formula, method, remark, result
PrBr3(10-10)/RbTmS2(10-14) heterojunction, r2SCAN+rVV10 with HSE06 band edges, 4f levels left out, valence band offset ΔEv (positive if lower in RbTmS2) -1.23 eV; conduction band offset ΔEc (positive if lower in RbTmS2) -0.104 eV
BaSrTi2O6(100) [perovskite (110)]/BiFeO3(11-20) heterojunction, r2SCAN+rVV10 with HSE06 band edges, -, valence band offset ΔEv (positive if lower in BiFeO3) -0.337 eV; conduction band offset ΔEc (positive if lower in BiFeO3) -0.412 eV
R-3m KHoS2(10-11) on I-42d CuGaS2(110), r2SCAN+rVV10 with HSE06 band edges, 4f levels left out, valence band offset ΔEv (positive if lower in CuGaS2) -0.396 eV; conduction band offset ΔEc (positive if lower in CuGaS2) 0.600 eV
"R-3m Sb2Te3(0001) on F-43m InP(111)A, fit 2", r2SCAN+rVV10 with HSE06 band edges, -, valence band offset ΔEv (positive if lower in InP) -0.225 eV; conduction band offset ΔEc (positive if lower in InP) -1.40 eV
I4/mmm Ba2HfS4(001) on R-3m BaNiF6(10-10), r2SCAN+rVV10 with HSE06 band edges, -, valence band offset ΔEv (positive if lower in BaNiF6) 2.98 eV; conduction band offset ΔEc (positive if lower in BaNiF6) 0.619 eV
ZnSnF6(01-12)/polar orthorhombic ZrO2(210) heterojunction, r2SCAN+rVV10 with HSE06 band edges, -, valence band offset ΔEv (positive if lower in ZrO2) -2.56 eV; conduction band offset ΔEc (positive if lower in ZrO2) -1.73 eV
BaNb2O6(001)/NaYS2(10-14) heterojunction, r2SCAN+rVV10 with HSE06 band edges, -, valence band offset ΔEv (positive if lower in NaYS2) -1.96 eV; conduction band offset ΔEc (positive if lower in NaYS2) -0.797 eV
ZrGeTe4(010)/Li3Sb(110) heterojunction, r2SCAN+rVV10 with HSE06 band edges, -, valence band offset ΔEv (positive if lower in Li3Sb) -0.268 eV; conduction band offset ΔEc (positive if lower in Li3Sb) -0.658 eV
GeSe(100)/AlAs(110) heterojunction, r2SCAN+rVV10 with HSE06 band edges, -, valence band offset ΔEv (positive if lower in AlAs) 0.476 eV; conduction band offset ΔEc (positive if lower in AlAs) -0.172 eV
"P-3m1 Mg3Sb2(10-11) on Fm-3m KCl(100), fit 2", r2SCAN+rVV10 with HSE06 band edges, -, valence band offset ΔEv (positive if lower in KCl) 4.53 eV; conduction band offset ΔEc (positive if lower in KCl) -1.55 eV
HfSiO4(101)/InGaSb2(100) [zincblende (110)] heterojunction, r2SCAN+rVV10 with HSE06 band edges, -, valence band offset ΔEv (positive if lower in InGaSb2) -3.45 eV; conduction band offset ΔEc (positive if lower in InGaSb2) 3.72 eV
"AlGaN2(100) [wurtzite (11-20)]/MgTi2O5(001) heterojunction, fit 2", r2SCAN+rVV10 with HSE06 band edges, -, valence band offset ΔEv (positive if lower in MgTi2O5) 1.99 eV; conduction band offset ΔEc (positive if lower in MgTi2O5) 1.93 eV
"ferroelectric orthorhombic HfO2(210)/MgTiO3(01-12) heterojunction, fit 2", r2SCAN+rVV10 with HSE06 band edges, -, valence band offset ΔEv (positive if lower in MgTiO3) 0.356 eV; conduction band offset ΔEc (positive if lower in MgTiO3) 1.13 eV
HoAuSn(110)/GaAs(110) heterojunction, r2SCAN+rVV10 with HSE06 band edges, 4f levels left out, valence band offset ΔEv (positive if lower in GaAs) 0.364 eV; conduction band offset ΔEc (positive if lower in GaAs) -0.901 eV
"Fd-3m CoAl2O4(100) on Fd-3m Si(100), fit 2", r2SCAN+rVV10 with HSE06 band edges, -, valence band offset ΔEv (positive if lower in Si) -2.47 eV; conduction band offset ΔEc (positive if lower in Si) 1.50 eV
CaSe(100)/monoclinic Ga2O3(100) heterojunction, r2SCAN+rVV10 with HSE06 band edges, -, valence band offset ΔEv (positive if lower in Ga2O3) 3.22 eV; conduction band offset ΔEc (positive if lower in Ga2O3) 1.90 eV